First-principles data

Crystal	Symmetry	Functional	Result
ZrGe2O6	C2/c	r2SCAN	field gradient Vzz (Zr) -5.38 ×10²¹ V/m²; field gradient's asymmetry (Zr) 0.67; quadrupole coupling size (Zr) 22.9 MHz; highest NQR line (Zr) 6.39 MHz; field gradient Vzz (Ge) 4.68 ×10²¹ V/m²; field gradient's asymmetry (Ge) 0.31
GeSiF6	Fmmm	r2SCAN+rVV10	mean Bader charge (Ge) 1.63 e; mean Bader charge (Si) 3.41 e; mean Bader charge (F) -0.84 e
MnZn2AgSe4	I-42m	HSE06	calculated band gap 0.00 eV
NaNiCl4	P-1	r2SCAN+U+rVV10	formation energy -1.08 eV per atom
Rh3Co3Mo2	Pm	r2SCAN	electrons per atom (filled shells, Mo 4d) 5.2; band centre from the Fermi level (filled shells, Mo 4d) -3.25 eV; electrons per atom (filled shells, Co 3d) 7.7; band centre from the Fermi level (filled shells, Co 3d) -2.45 eV; electrons per atom (filled shells, Rh 4d) 8.2; band centre from the Fermi level (filled shells, Rh 4d) -3.41 eV
Al5Pt3Er	Pnma	r2SCAN	resistivity times mean free path along worst axis 35.7 ×10⁻¹⁶ Ω m²
AlTlP4O12	C2/m	r2SCAN	electrons per atom (filled shells, P 3p) 1.1; band centre from the valence band top (filled shells, P 3p) -6.22 eV; electrons per atom (filled shells, O 2p) 5.0; band centre from the valence band top (filled shells, O 2p) -3.55 eV
Pt5Pd5V2	C2/m	r2SCAN	magnetic moment 0.00 μB per atom
CrTiGe	P-62m	r2SCAN	mean interband ε2 from 800 to 2500 nm 23
SnInCu2Se4	I-42m	r2SCAN+rVV10	states at the Fermi level per eV per atom of its element (Cu 3d) 0.18; states at the Fermi level per eV per atom of its element (In 5s) 0.023; states at the Fermi level per eV per atom of its element (In 5p) 0.10; states at the Fermi level per eV per atom of its element (Sn 5s) 0.64; states at the Fermi level per eV per atom of its element (Sn 5p) 0.050; states at the Fermi level per eV per atom of its element (Se 4p) 0.43
VNbSr2O6	I4/m	r2SCAN+U	electron mass (in the ab plane) 0.44 m_e
KTlBeCl4	P21/m	r2SCAN shifted to the HSE06 gap + spin-orbit coupling	refractive index at long wavelengths 1.80; electronic permittivity 3.24; refractive index at 589 nm 1.84; birefringence at long wavelengths 0.025; birefringence at 589 nm 0.028; Abbe number 31
Ta2AgBa3O9	C2/m	r2SCAN	magnetic moment 0.00 μB per atom
NpMgNaCl6	P-31c	r2SCAN+U	field gradient Vzz (Na) 0.025 ×10²¹ V/m²; field gradient's asymmetry (Na) 0.00; quadrupole coupling size (Na) 0.062 MHz; highest NQR line (Na) 0.031 MHz; field gradient Vzz (Mg) 0.041 ×10²¹ V/m²; field gradient's asymmetry (Mg) 0.00
C20H26CuN4O8	P-1	HSE06	calculated least direct gap 3.26 eV
BaNbP2O8	C2/m	HSE06	sizes of the largest moments within atomic spheres (Nb) 0.47 μB
Au3Ag2Mg2	C2/m	r2SCAN	absorption of a small sphere in water (400 to 700 nm) 23 μm²/μm³; absorption of a small sphere in water (700 to 1350 nm) 2.0 μm²/μm³
Co2MgSrF8	P2/m	r2SCAN+U	formation energy -3.13 eV per atom
La2NF2	P-3m1	r2SCAN+rVV10	absorption of a small sphere in water (400 to 700 nm) 11 μm²/μm³; absorption of a small sphere in water (700 to 1350 nm) 26 μm²/μm³
InCuTeS	R3m	HSE06	calculated band gap with spin-orbit coupling 0.00 eV
NaTl2RhCl6	Fm-3m	r2SCAN+rVV10	formation energy -1.29 eV per atom
FeTa4B	P4/mcc	r2SCAN	volume 14.7 Å³ per atom
TlLiFr2Br6	Fm-3m	HSE06	calculated least direct gap 1.61 eV; calculated band gap with spin-orbit coupling 1.50 eV; calculated least direct gap with spin-orbit coupling 1.50 eV
Y5La2	C2/c	r2SCAN	states at the Fermi level per eV per atom of its element (La 5d) 0.80; states at the Fermi level per eV per atom of its element (La 4f) 0.10; states at the Fermi level per eV per atom of its element (Y 4d) 0.90